DFT results

Fe₆CoPtNi₄ in Amm2
functional: PBEsol+DMFT
largest lasting moment of a d shell in the paramagnet: 2.195 μB
largest instantaneous moment of a d shell: 2.570 μB

MoVTe₄ in P3̄m1, -1% biaxial strain in the (0001) plane
functional: PBEsol+DMFT
largest lasting moment of a d shell in the paramagnet: 0.761 μB
largest instantaneous moment of a d shell: 2.007 μB
mass enhancement of the quasiparticles: 1.750

Ca2Mo2NO5 in P4/mmm
functional: PBEsol+DMFT
largest lasting moment of a d shell in the paramagnet: 0.198 μB
largest instantaneous moment of a d shell: 1.661 μB
mass enhancement of the quasiparticles: 1.236

Cr₂Ru₃Al in P4/mmm
functional: PBEsol+DMFT
largest lasting moment of a d shell in the paramagnet: 1.142 μB
largest instantaneous moment of a d shell: 2.305 μB
mass enhancement of the quasiparticles: 1.863

Nb3Te2 in I4/mmm
functional: PBEsol+DMFT
largest lasting moment of a d shell in the paramagnet: 0.064 μB
largest instantaneous moment of a d shell: 1.748 μB
mass enhancement of the quasiparticles: 1.097

CrInTe₄ in P2/m, -4.5% uniaxial strain along [010]
functional: PBEsol+DMFT
largest lasting moment of a d shell in the paramagnet: 2.923 μB
largest instantaneous moment of a d shell: 3.227 μB

NbPt in Pmma, +3.6% shear strain between [010] and [001]
functional: PBEsol+DMFT
largest lasting moment of a d shell in the paramagnet: 0.148 μB
largest instantaneous moment of a d shell: 1.742 μB
mass enhancement of the quasiparticles: 1.122

Mn₄CoAl₅ in P4/mmm, +1% biaxial strain in the (001) plane
functional: PBEsol+DMFT
largest lasting moment of a d shell in the paramagnet: 2.556 μB
largest instantaneous moment of a d shell: 2.960 μB